Crystal  Space group  System  Theory  Result
tetragonal Zn3NbZr4  P4/mmm  Ta(Nb), on 1 of 4 sublattice sites  r²SCAN  density of states within about 0.4 eV of the Fermi level 0.826 states/eV per atom
ilmenite-type MgGeO3(10-11) slab  R-3  film 4.1 angstroms in thickness  rigid-ion Morse (force field)  surface energy 1.36 J/m2